DFT results

| formula | symmetry | case | method | remark | surface formation energy [J m⁻²] |
|---|---|---|---|---|---|
| Ni₂Cu₂Al₃ (112̄0) surface | R3m, No. 160 | d_slab = 5.4 Å | HSE06 hybrid DFT | doubtful: it includes the strain energy of another functional's geometry | 1.37 |